Simulation summary

## H2 adsorbed on Si-terminated HfSi(210) (axes b < c < a)
rev-vdW-DF2 results
shortest H–Hf bond length between adsorbate and surface: 2.18 angstrom
H-H bond length of the adsorbed species: 0.79 angstrom

## amorphous Si3N4 with 4.3 NH2 and 4.3 NH per nm², reaction N-H* + Mo(NtBu)2(NMe2)2 → N-Mo(NtBu)2(NMe2)* + HNMe2 (Mo(NtBu)2(NMe2)2 = bis(tert-butylimido)bis(dimethylamido)molybdenum) at a full inhibitor layer of acetylacetone (enol) (bound by Hacac + NH2* → C5H7O2* + NH3; 3.4 per nm²), less one molecule per cell,, 1.16 nm² cell, gas at 10 Pa
transition-state theory on rev-vdW-DF2//r2SCAN+rVV10 results
remark: not checked against measurements; crowded by its periodic images; from a constrained structure, not a true saddle; its edge-sharing tetrahedra may be unusually reactive; one patch of a glass that a learned potential made; the slab has a lower form; with estimated vibrations
E<sub>a</sub>(from adsorbed state, 250 °C) in the Arrhenius rate law: 3.37 eV
log10 of the rate constant from the adsorbed state in s⁻¹ at 250 °C: -21.8

## fluorinated bixbyite In<sub>2</sub>O<sub>3</sub>(111) with 10.1 F/nm², etch step *InF4 + *O + HF(g) + HF(g) → *InF4-F + *O-H + HF(g) (HF splitting its H-F bond over InF4 and O, with a second HF as the proton's relay), surface unit cell of 1.78 nm²
RPBE//r2SCAN+rVV10 results
remark: not checked against measurements; a barrierless path may exist; a higher saddle may lie on the way; the saddle covers only a later part of the step; the saddle covers only part of the step; the saddle may be that of another motion; the surface has many forms, and lower ones may exist
activation energy of the reverse reaction, measured from the adsorbed products: 0.53 eV

## Y–O bond cleavage by H<sub>3</sub>PO<sub>4</sub> in the yttrium silicate cluster model Y(OH)<sub>2</sub>(H<sub>2</sub>O)-OSi(OH)<sub>3</sub> in aqueous solution, 3 additional explicit H₂O, etchant at 1 mol L⁻¹, path starting with binding of the new group at the metal center
ωB97M-V/SMD//B3LYP-D4 results
remark: this method missed its lab check; includes the metal's uptake of water; the metal may hold too few waters; forms with a further bridge, which can be much lower, were left out
Gibbs free energy of association of the separated reactants into the reactant complex at 25 °C: -102.3 kJ/mol
activation free energy from the separated reactants to the first transition state (Y–O bond formation) at 25 °C: -89.6 kJ/mol
Gibbs free energy of the first intermediate (bond intact, new non-water ligand on the metal) relative to the separated reactants at 25 °C: -132.0 kJ/mol
ΔG(separated reactants → TS2) at 25 °C with 2 H transfers in TS2: -108.8 kJ/mol
G<sub>rel</sub> of intermediate 2 after coordination of a new non-water ligand to the metal and before bond cleavage (25 °C, reference: separated reactants): -118.3 kJ/mol
Gibbs free energy of the product complex relative to the separated reactants at 25 °C: -97.2 kJ/mol

## non-crystalline InGaZnO<sub>4</sub> formed by cooling at 3 kelvin per picosecond, Zn atom (bonded to 5 O; to 4 O without the defect; 3.68 Å from the defect) at an O vacancy holding two H (charge +2; as one H on metal and a hydroxyl; the missing O was bonded to 2 In, 1 Ga and 1 Zn; nearest metals Ga at 1.9 Å, Zn at 2.1 Å, In at 2.3 Å, In at 2.5 Å and Zn at 3.3 Å)
r2SCAN results
remark: not checked against measurements; a learned potential made the glass; without the cell's charged background, about 0.2 eV higher per unit of positive charge; with the core hole its sign may differ
ΔE<sub>B</sub>(Zn 1s, initial state) with respect to the pristine-film Zn average: 0.02 eV
initial-state ΔBE(Zn 1s) vs. the same atom without the defect: 0.02 eV

## α-quartz SiO2(0001) with 9.7 geminal silanols per nm², surface O atom (bonded to H and Si; accepting an H bond from O, donating an H bond to O; 0.3 Å below the surface's top heavy atom; one of 14 alike)
PBEsol ΔSCF on r2SCAN+rVV10 geometries results
remark: its lab check passed, but had no case like this
oxygen 1s ionisation energy referred to the vacuum level and calibrated against one measured line: 538.28 eV
O 1s binding energy shift relative to the substrate peak: 0.30 eV

## the reaction CO* → C* + O* on Ru(10-11)
optB88-vdW//rev-vdW-DF2 results
remark: not checked against measurements
energy of reaction with all species adsorbed separately: -0.69 eV

## clean Y<sub>2</sub>O<sub>3</sub>(111) (bixbyite, space group Ia-3), Mo atom (in ClMoO2; bonded to 2 O and Cl, and to 2 O of the surface) of reacted MoO2Cl2 (split into ClMoO2 (on O and Y) and Cl (on Y)), surface coverage 0.52 nm⁻²
PBEsol ΔSCF on r2SCAN+rVV10 geometries results
remark: its lab check passed, but had no case like this; its calibration, in a metal, may not carry over; other products may be lower; less sure, as electrons probably drifted into a level that the hole pulls down; functionals disagree widely; less sure for a transition metal in a compound
Mo 3d5/2 core-level binding energy (CLBE, from the surface's pre-adsorption vacuum level, aligned to one measured peak): 236.29 eV